First-principles data

Sc2Ti2Ni8AlGa3 [Cm] by HSE (remark: doubtful: it includes the strain energy of another functional's geometry) => energy of formation -0.56 eV/atom
RuCo4Al5(110) slab [P4/mmm], 8.1 Å thin film by r2SCAN+rVV10 => calculated band gap 0.00 eV
InGaAl2Sb4 [I-4], Sn dopant on an In site (Sn_In), 1 in every 5 substituted by r²SCAN => lattice constant a 6.276 Å, lattice constant c 12.56 Å, mean distance from the doped site to its 4 nearest neighbours 2.850 Å, change in volume per atom 1.060 %
chalcopyrite ZnGeP2 [I-42d], Br substituting for P, 1 in 16 by r2SCAN+SOC => calculated widest gap near the Fermi level 0.441 eV, calculated gap between filled and empty levels 0.411 eV; vs expt.: undoped ZnGeP2 (I-42d): band gap 2.2 eV